{"compound": "AlN", "space_group": "P6_3mc", "system": "ordered alloy formed by replacing 1 out of every 4 Al atoms with Y, wurtzite-type, uncharged Al3YN4 cell in space group P3m1 with full (0001) monolayers of Y", "method": "RPBE", "mean lattice constant a (of the host's cell) [Å]": 3.294, "mean lattice constant c (of the host's cell) [Å]": 5.365}
{"compound": "GaN", "space_group": "P6_3mc", "system": "ordered alloy formed by replacing 1 out of every 4 Ga atoms with Sc, wurtzite-type, uncharged Ga3ScN4 cell in space group P3m1 with full (0001) monolayers of Sc", "method": "PBEsol", "mean lattice constant a (of the host's cell) [Å]": 3.255, "mean lattice constant c (of the host's cell) [Å]": 5.271}
{"compound": "InP", "space_group": "F-43m", "system": "ordered alloy formed by replacing 1 out of every 8 P atoms with C, cell formula In8P7C, SG F-43m, charge 0", "method": "PBEsol", "mean lattice constant a (of the host's cell) [Å]": 5.770}
{"compound": "Ge", "space_group": "Fd-3m", "system": "ordered alloy formed by replacing 1 out of every 8 Ge atoms with Si, cell formula Ge7Si, SG P-43m, charge 0", "method": "PBEsol", "mean lattice constant a (of the host's cell) [Å]": 5.639}